Computed values

Task: estimate the ωB97M-V result for the gas-phase reaction GaBr3 + H2O → GaBr2(OH) + HBr.
Answer: transition-state imaginary wavenumber (magnitude) 296 cm-1, O···H separation in the TS structure for the bond undergoing scission 1.606 Å, Ga···Br separation in the TS structure for the bond undergoing scission 2.727 Å, internuclear distance of the partially formed Br-H bond in the activated complex 1.504 Å and internuclear distance of the partially formed Ga-O bond in the activated complex 1.833 Å

Task: estimate the r2SCAN+rVV10 result for an adatom of Al on free-standing monolayer 2H-WS2 (remark: depends on the cell's size; not checked against measurements).
Answer: E^f[D^0] with fcc Al as the Al reservoir 2.56 eV

Task: estimate the r2SCAN + a Boltzmann size-effect model result for V2B3 in Cmcm, #63 (J ∥ [001] on (110), single crystal, Fuchs-Sondheimer-type diffuse surfaces with p = 0) (remark: not checked against measurements; its bulk resistivity comes from a calculation that missed its lab check).
Answer: 295 K resistivity of a square nanowire, 5 nm × 5 nm cross-section 25.8 μΩ cm, 295 K resistivity of a square nanowire, 10 nm × 10 nm cross-section 18.0 μΩ cm and 295 K resistivity of a square nanowire, 20 nm × 20 nm cross-section 14.0 μΩ cm

Task: estimate the one-shot HSE06 on r2SCAN+rVV10 orbitals and geometries result for an isolated slab with 8 metal-atom layers built from bulk P21/c Hf0.5Zr0.5O2 in the (011) orientation (plane-by-plane Hf/Zr ordering, uncovered surfaces) (remark: not checked against measurements; the k-mesh can miss a band edge).
Answer: electron affinity from the bulk CBM, averaged over both surfaces 1.60 eV

Task: estimate the PBEsol on HSE06 geometries result for Fe on In's site in bixbyite In2O3 in Ia-3 (charge 0, spin 5/2, on the In site with 6 O at a mean 2.19 Å, about C2 symmetry, nucleus: Fe with 6 O at 2.02 to 2.16 Å, part of the defect and with the most spin).
Answer: ∫(ρ↑ − ρ↓) dV over the atom's Voronoi cell 4.054 electrons

Task: estimate the HSE06 (relaxed in HSE06) result for N_O in amorphous Ga-Zn oxide (Ga:Zn = 1:2) (O site originally coordinated by two Ga (1.86, 1.87 Å) and one Zn (2.00 Å), Fermi level at the CBM, referenced to ½N2 and ½O2) (remark: a learned potential made the glass; not checked against measurements, and a related check on crystals missed; one site in one model).
Answer: formation energy in charge state +1 5.64 eV, formation energy in charge state 0 4.50 eV and formation energy in charge state -1 3.22 eV

Q: What does RPBE give for atomic N adsorbed on bare RuAl(110) (coverage 1.00 per nm²)?
A: The shortest N_ads–Ru_surf bond distance is 1.86 Å.

Task: estimate the ωB97M-V with measured sublimation enthalpies and rev-vdW-DF2's formation energy of the solid result for the reaction Ir(acac)(CO)2(g) + 6 Al(CH3)2Cl(g) → IrAl3(s) + AlH2(acac)(g) + 2 AlCl3(g) + 6 C2H2(g) + 2 CO(g) + 11 H2(g) (acac: acetylacetonate) (remark: this method missed its lab check).
Answer: reaction enthalpy ΔH at T = 298 K 15.66 eV